Calculations on a surface In atom (bonded to 3 As, and to Cl of the adsorbate; 0.5 Å below the adsorbate-free surface's top heavy atom) beside intact adsorbed MoO2Cl2 on bare In0.5Ga0.5As(110) (coverage 0.69 per nm²) with HSE06 ΔSCF on r2SCAN+rVV10 geometries (remark: its lab check passed, but had no case like this; the alloy is an ordered stand-in; its calibration, in a metal, may not carry over) yield an In 3d5/2 binding energy (referenced to the vacuum level of the adsorbate-free surface, calibrated to one measured line) of 449.20 eV.
With r2SCAN ΔSCF on r2SCAN+rVV10 geometries, we obtain for a surface In atom (bonded to 5 O; 1.5 Å below the adsorbate-free surface's top heavy atom) beside the adsorbed product of the step O-Sn(NMe2)3* + H2O → O-Sn(NMe2)2(OH)* + HNMe2 (earlier: Sn(NMe2)4 binds at O-H and loses NMe2 as HNMe2) on OH-terminated bixbyite In2O3(111) with a bridging OH density of 3.4 nm⁻² (surface coverage 0.56 nm⁻²) (remark: its lab check passed, but had no case like this; its calibration, in a metal, may not carry over; the product may have lower forms) an In 3d5/2 binding energy (referenced to the vacuum level of the adsorbate-free surface, calibrated to one measured line) of 448.68 eV.